According to r²SCAN, TaTiSi4 in P2/c (-0.75% biaxial strain in the (100) plane) has a maximum first-shell bond length around tantalum of 3.207 Å and an out-of-plane strain normal to (100) of 0.336 %.

According to PBEsol, TaRhCoPt in Pmmm has a maximum first-shell bond length around tantalum of 2.717 Å.

At the r²SCAN level, TaNiPt in C2/m (at 3 GPa) shows a maximum first-shell bond length around tantalum of 2.813 Å and a ΔV/V of -1.209 %.

At the r²SCAN level, CsGeTaS5 in P-1 (+1.2% (001) biaxial strain) shows a maximum first-shell bond length around tantalum of 2.630 Å and an out-of-plane strain normal to (001) of -0.903 %.

According to PBEsol, Cr3Hf2Ta3C8 in P2/m (uniaxial strain ε = +1.5% along [001]) has a maximum first-shell bond length around tantalum of 2.215 Å and a ⟨ε⊥⟩ of -0.367 %.

At the r²SCAN+D3(BJ) level, Hf3TaS2Te5Se in Pm (+1.5% (010) biaxial strain) shows a maximum first-shell bond length around tantalum of 2.852 Å and an out-of-plane strain normal to (010) of -0.473 %.

According to r²SCAN+D3(BJ), TaMo4Se10 in P1 (at 1.5 GPa) has a maximum first-shell bond length around tantalum of 2.563 Å and a ΔV/V of -2.994 %.

At the r²SCAN level, TaNb5Mo6 in Immm (+3% (100) biaxial strain) shows a maximum first-shell bond length around tantalum of 2.872 Å and an out-of-plane strain normal to (100) of -3.080 %.

According to r²SCAN, Ta5Nb4 in Fmmm (uniaxial strain ε = -0.75% along [010]) has a maximum first-shell bond length around tantalum of 2.882 Å.

According to r²SCAN, Ta2Ni5Pd5 in Pmmm (uniaxial strain ε = -3% along [010]) has a maximum first-shell bond length around tantalum of 2.690 Å and a ⟨ε⊥⟩ of 1.194 %.

At the r²SCAN level, ZrTaMo4 in Cmmm shows a maximum first-shell bond length around tantalum of 3.209 Å.

According to r²SCAN, Ta5Ag3 in C2/m (-0.8% (010) biaxial strain) has a maximum first-shell bond length around tantalum of 3.423 Å and an out-of-plane strain normal to (010) of 0.708 %.

At the HSE06 level, In6TaVO8 in Pmm2 (-1.6% (001) biaxial strain) shows a maximum first-shell bond length around tantalum of 1.863 Å and an out-of-plane strain normal to (001) of 2.174 %.

According to r²SCAN, TaNiGa in Cmcm (-3% biaxial strain in the (010) plane) has a maximum first-shell bond length around tantalum of 2.943 Å and an out-of-plane strain normal to (010) of 4.272 %.

At the r²SCAN level, TaMoAsP in Imm2 (-0.75% uniaxial strain along [100]) shows a maximum first-shell bond length around tantalum of 2.624 Å and a ⟨ε⊥⟩ of 0.218 %.

According to HSE06, B-Ta2O5 (uniaxial strain ε = +1.5% along [100]) has a maximum first-shell bond length around tantalum of 2.152 Å and a ⟨ε⊥⟩ of -0.434 %.

According to r²SCAN, TaTiRu2 in Pmma (+0.5% (010) biaxial strain) has a maximum first-shell bond length around tantalum of 3.225 Å and an out-of-plane strain normal to (010) of -0.394 %.

At the r²SCAN level, Ta5Ru in Cmmm shows a maximum first-shell bond length around tantalum of 3.332 Å.

According to HSE06+D3, C4H12Br6O4Ta2 in P-1 (-4.5% (001) biaxial strain) has a maximum first-shell bond length around tantalum of 1.813 Å and an out-of-plane strain normal to (001) of 2.250 %.

According to r²SCAN, Al2TaC2 in Immm has a maximum first-shell bond length around tantalum of 2.183 Å.

At the r²SCAN level, YTaO4 in Cmc21 shows a maximum first-shell bond length around tantalum of 2.123 Å.

At the r²SCAN level, TaNb2Co2Al7 in Cm (uniaxial strain ε = +1.5% along [010]) shows a maximum first-shell bond length around tantalum of 2.892 Å and a ⟨ε⊥⟩ of -0.273 %.

According to HSE06+D3, ScTaS4 in P2/m (+1.6% biaxial strain in the (100) plane) has a maximum first-shell bond length around tantalum of 2.475 Å and an out-of-plane strain normal to (100) of -0.572 %.

At the r²SCAN level, TaAs2 in C2/m (-3% uniaxial strain along [010]) shows a maximum first-shell bond length around tantalum of 3.319 Å and a ⟨ε⊥⟩ of 0.608 %.

According to r²SCAN, TaPt2Pd in Pmmn has a maximum first-shell bond length around tantalum of 2.839 Å.

According to r²SCAN, Ta6V2Pd in Immm has a maximum first-shell bond length around tantalum of 3.294 Å.